We ran BLYP on the (001) surface of KNaTe [Pnma] (4.7 Å film) and found that its surface energy per unit area is 0.20 J m-2. We ran PET-OMAD-S (machine-learned potential) on the (0001) surface of hcp Pb [P63/mmc] (5.8 Å film) and found that its surface energy per unit area is 0.24 J m-2. In the lab, Pb (Fm-3m) shows a mean surface energy of 0.56 J/m² (generally measured just below melting point). When a (010)-oriented orthorhombic CdZnSSe surface [Pmc2_1] (d_slab = 21.1 Å) is calculated with Stillinger-Weber (force field), the surface energy per unit area is 0.82 J m-2. When a (11-20)-oriented trigonal MgSiN2 surface [P3m1] (d_slab = 10.8 Å) is calculated with DFT (LDA) (remark: doubtful: it includes the strain energy of another functional's geometry), the surface energy per unit area is 1.09 J m-2. We ran SevenNet-l3i5 (machine-learned potential) on a (110)-oriented tetragonal MoGeSi surface [I4mm] (d_slab = 11.5 Å) and found that its surface energy per unit area is 1.37 J m-2. We ran DFT (LDA) on a (010)-oriented monoclinic B2NAs surface [C2/m] (d_slab = 4.0 Å) (remark: doubtful: it includes the strain energy of another functional's geometry) and found that its surface energy per unit area is 1.59 J m-2. When a (110)-oriented tetragonal In3AsP2 surface [P4mm] (d_slab = 11.3 Å) is calculated with DFT-r2SCAN, the surface energy per unit area is 0.39 J m-2. We ran DFT-PBEsol on a (11-20)-oriented trigonal SrCaCu2Sb2 surface [P-3m1] (d_slab = 6.8 Å) (remark: doubtful: it includes the strain energy of another functional's geometry) and found that its surface energy per unit area is 1.00 J m-2. When a (100)-oriented pyrite PdSe2 surface (d_slab = 9.3 Å) is calculated with DFT (LDA), the surface energy per unit area is 0.45 J m-2. We ran DFT-PBEsol on a (100)-oriented monoclinic ordered Sc0.6Al0.4N surface [C2/m] (d_slab = 13.2 Å) and found that its surface energy per unit area is 3.10 J m-2. When a (100)-oriented orthorhombic AuCuSn8 surface [C222] (d_slab = 9.7 Å) is calculated with DFT-r2SCAN (remark: doubtful: it includes the strain energy of another functional's geometry), the surface energy per unit area is 0.50 J m-2. When the (100) surface of IrCoGeSi [P21] (9.3 Å film) is calculated with PET-OMat-S (machine-learned potential), the surface energy per unit area is 1.39 J m-2. When the (110) surface of TiSnS4 [Imma] (12.5 Å film) is calculated with DFT (LDA) (remark: doubtful: it includes the strain energy of another functional's geometry), the surface energy per unit area is 0.42 J m-2. We ran DFT-PBE on a (110)-oriented CsCl-type LaHg surface [Pm-3m] (d_slab = 8.3 Å) and found that its surface energy per unit area is 0.66 J m-2. When a (11-20)-oriented rhombohedral PbSnSSe surface [R3m] (d_slab = 6.4 Å) is calculated with r2SCAN+rVV10, the surface energy per unit area is 0.54 J m-2. When a (010)-oriented FeB-type YNi surface [Pnma] (d_slab = 4.1 Å) is calculated with DFT-r2SCAN (remark: doubtful: it includes the strain energy of another functional's geometry), the surface energy per unit area is 1.31 J m-2. When a (100)-oriented tetragonal ordered In0.6Al0.4P surface [I-4m2] (d_slab = 6.1 Å) is calculated with DFT-PBEsol, the surface energy per unit area is 0.85 J m-2. When the (110) surface of Si2N2O [Cmc21] (18.7 Å film) is calculated with MACE-MPA-0 (machine-learned potential), the surface energy per unit area is 1.80 J m-2. When a (001)-oriented FeSi-type CoSi surface (d_slab = 8.9 Å) is calculated with PW91 (remark: doubtful: it includes the strain energy of another functional's geometry), the surface energy per unit area is 1.84 J m-2. We ran PET-MAD-S 1.6 (machine-learned potential) on the (001) surface of rock-salt PbSe [Fm-3m] (12.4 Å film) and found that its surface energy per unit area is 0.19 J m-2. When a (11-20)-oriented trigonal GeSi2C2Sn surface [P3m1] (d_slab = 7.0 Å) is calculated with DFT-PBEsol, the surface energy per unit area is 1.12 J m-2. When a (11-20)-oriented trigonal CaBe2As2 surface [P-3m1] (d_slab = 7.7 Å) is calculated with PBEsol+D3(BJ) (remark: doubtful: it includes the strain energy of another functional's geometry), the surface energy per unit area is 1.12 J m-2. We ran DFT-PBEsol on the (110) surface of zinc-blende CuCl [F-43m] (11.2 Å film) and found that its surface energy per unit area is -0.11 J m-2. We ran PET-OMAD-S (machine-learned potential) on a (10-10)-oriented wurtzite MgTe surface (d_slab = 8.0 Å) and found that its surface energy per unit area is 0.30 J m-2. We ran MACE-MPA-0 (machine-learned potential) on a (110)-oriented tetragonal ScNbGa2 surface [P4/mmm] (d_slab = 6.1 Å) and found that its surface energy per unit area is 1.29 J m-2. We ran LAK on the (010) surface of MgCd2SeTe2 [Cm] (9.0 Å film) (remark: doubtful: it includes the strain energy of another functional's geometry) and found that its surface energy per unit area is 0.34 J m-2. When a (11-20)-oriented rhombohedral ordered Cd0.5Zn0.5Te surface [R3m] (d_slab = 4.4 Å) is calculated with DFT-PBEsol, the surface energy per unit area is 0.24 J m-2. When a (001)-oriented TiN surface (d_slab = 19.1 Å) is calculated with CHGNet 0.3.0 (machine-learned potential), the surface energy per unit area is 0.79 J m-2. When the (010) surface of lautite (CuAsS) [Pnma] (5.6 Å film) is calculated with DFT (LDA) (remark: doubtful: it includes the strain energy of another functional's geometry), the surface energy per unit area is 0.63 J m-2. When a (10-10)-oriented trigonal Al5GaAs6 surface [P31m] (d_slab = 18.2 Å) is calculated with AM05 (remark: doubtful: it includes the strain energy of another functional's geometry), the surface energy per unit area is 0.71 J m-2. When a (0001)-oriented epsilon-Fe3Ge surface (d_slab = 4.2 Å) is calculated with DFT-PBEsol, the surface energy per unit area is 1.88 J m-2. We ran MACE-MPA-0 (machine-learned potential) on the (100) surface of VMoCo2Si2 [Pmn21] (7.1 Å film) and found that its surface energy per unit area is 2.81 J m-2.